tetragonal LaRuSbO [P4/nmm, tetragonal]; HSE06; theoretical electronic band gap 0.0 eV
BaYCuS3 [Cmcm]; r2SCAN; energy spacing of the two uppermost valence bands 0.04 eV
hexagonal CaHf2N3 [P63/mmc, hexagonal]; r2SCAN; reflectance trough wavelength 510 nm; reflectivity at the dip 6 %
monoclinic CoIr [C2/m, monoclinic]; r2SCAN; ⟨V_Bader⟩(Co) 9.8 Å^3; ⟨V_Bader⟩(Ir) 15.5 Å^3
rhombohedral Zr3MnCo7Ir [R3m, rhombohedral]; r2SCAN; formation energy from the elements -0.3 eV/atom
monoclinic RbLiScBr5 [C2/c, monoclinic]; r²SCAN+rVV10; formation energy from the elements -1.9 eV/atom
tetragonal MgRuBi [P4/nmm, tetragonal]; r2SCAN; volume 21 A^3/atom
rhombohedral Ca3Ag2In7 [R-3m, rhombohedral]; r2SCAN; unscreened plasma energy of the conduction electrons 5.27 eV; lowest bare plasma energy over all polarisations 3.94 eV; lowest-energy plasmon 10.92 eV; LSPR quality factor −ε′/ε″ (λ = 633 nm) 0.60; total solar absorptance of an opaque surface 29 %; luminous transmittance of a 10 nm thick film 23 %
Zr2CrRh [P4/mmm]; r2SCAN; abs(CQ) for Cr 8.29 MHz; highest ν_NQR(Cr) 4.15 MHz; principal component of the electric field gradient at the rhodium site -5.04 ×10²¹ V/m²; EFG asymmetry parameter η at the Rh site 0.00
Sc2GaF9 [P-3m1]; r2SCAN; principal component of the electric field gradient at the scandium site -0.20 ×10²¹ V/m²; EFG asymmetry parameter η at the Sc site 0.00; abs(CQ) for Sc 1.07 MHz; highest ν_NQR(Sc) 0.230 MHz; principal component of the electric field gradient at the gallium site 0.27 ×10²¹ V/m²; EFG asymmetry parameter η at the Ga site 0.00
triclinic C6H20FeN14O8 [P-1, triclinic]; r²SCAN+rVV10; B0 24 GPa
Fe4Ni [I4/m]; r2SCAN (remark: metallic, and in good metals electrons carry most of the heat); ratio of bulk modulus to shear modulus 2.48; longitudinal wave speed cL 5.95 km/s; transverse sound velocity 3.04 km/s; average acoustic velocity 3.41 km/s; Debye characteristic temperature 448 K; theoretical minimum κL 1.3 W/(m K)
triclinic Cd2MnPaO6 [P-1, triclinic]; r²SCAN+U; electron effective mass me* at 8° to [10−1] 3.1 m_0; electron effective mass me* at 5° to [101] 3.9 m_0
orthorhombic CoPt6Zn5 [Immm, orthorhombic]; r2SCAN; largest sphere-integrated spin magnetic moment 2.22 Bohr magnetons
monoclinic YAg2BiS4 [P2/m, monoclinic]; r2SCAN; C46 -9.7 GPa
FeTaO4 [Pnc2]; r²SCAN+U; ⟨V_Bader⟩(Fe) 7.7 Å^3; ⟨V_Bader⟩(Ta) 9.0 Å^3; ⟨V_Bader⟩(O) 12.2 Å^3